PBEsol ΔSCF on r2SCAN+rVV10 geometries run on α-Al2O3 (0001) (hydroxylated, bridging OH: 15.3 nm⁻²), O atom (in AlHO; bonded to H and Al) of the adsorbed product of the step (O)2AlMe* + H2O → (O)2Al(OH)* + CH4 (earlier: AlMe3 monomer binds at O-H and loses Me as CH4, then the grafted group loses Me as CH4 to another O-H), coverage 0.73 per nm² (remark: its lab check passed, but had no case like this; the product may have lower forms) finished: E_B(O 1s) (adsorbate-free surface E_vac = 0, calibrated to one experimental line) = 536.18 eV, O 1s binding energy shift relative to the substrate peak = 1.84 eV
HSE06 ΔSCF on r2SCAN+rVV10 geometries run on SiO2 (amorphous, 4.1 surface OH per nm²), surface O atom (bonded to H and Si, and to Ta of the adsorbate; donating an H bond to O; 0.1 Å below the adsorbate-free surface's top heavy atom) beside intact adsorbed TaF5, coverage 0.69 per nm² (remark: its lab check passed, but had no case like this; one small patch, and a learned potential made the glass; the surface is metastable, as it has a lower form) finished: E_B(O 1s) (adsorbate-free surface E_vac = 0, calibrated to one experimental line) = 539.23 eV, O 1s binding energy shift relative to the substrate peak = 1.06 eV
r2SCAN ΔSCF on r2SCAN+rVV10 geometries run on InGaZnO4 (amorphous, 6.9 surface OH per nm²), surface O atom (bonded to H, and to C of the adsorbate; donating an H bond to O; 1.2 Å above the adsorbate-free surface's top heavy atom) beside reacted CO2 (turned into CHO3 (with OH from the slab, on In and Zn)), coverage 0.86 per nm² (remark: its lab check passed, but had no case like this; one small patch, and a learned potential made the glass; the surface is metastable, as it has a lower form; other products may be lower) finished: E_B(O 1s) (adsorbate-free surface E_vac = 0, calibrated to one experimental line) = 538.15 eV, O 1s binding energy shift relative to the substrate peak = 3.60 eV, initial-state term of ΔE_B(O 1s) relative to the substrate line = 1.69 eV, final-state component of the O 1s CLS (referenced to the substrate line) = 1.91 eV
HSE06 ΔSCF on r2SCAN+rVV10 geometries run on hydroxylated monoclinic HfO2(-111), with 2.3 terminal OH and 2.3 bridging OH per nm², surface O atom (bonded to 3 Hf, and to Hf of the adsorbate; 1.1 Å below the adsorbate-free surface's top heavy atom) beside intact adsorbed Hf(NEtMe)4, coverage 0.76 per nm² (remark: its lab check passed, but had no case like this) finished: E_B(O 1s) (adsorbate-free surface E_vac = 0, calibrated to one experimental line) = 535.11 eV, O 1s binding energy shift relative to the substrate peak = -0.08 eV
PBEsol ΔSCF on r2SCAN+rVV10 geometries run on Si(100)-(2×1) with every dimer capped by one OH and one H, the OH groups aligned on one side of the row, O atom (in C4H8O; bonded to C, and to Si of the surface) of reacted butanal (inserted into a surface Si-Si bond), coverage 0.85 per nm² (remark: other products may be lower) finished: E_B(O 1s) (adsorbate-free surface E_vac = 0, calibrated to one experimental line) = 536.14 eV
PBEsol ΔSCF on r2SCAN+rVV10 geometries run on bare Co(0001), O atom (in MoO2; bonded to Mo) of the adsorbed product of the step MoO2Cl* → MoO2* + Cl* (earlier: MoO2Cl2 dissociates at its bond to Cl), coverage 1.19 per nm² (remark: its lab check passed, but had no case like this; the product may have lower forms) finished: O 1s BE (vs. E_F, one-point calibration to experiment) = 529.57 eV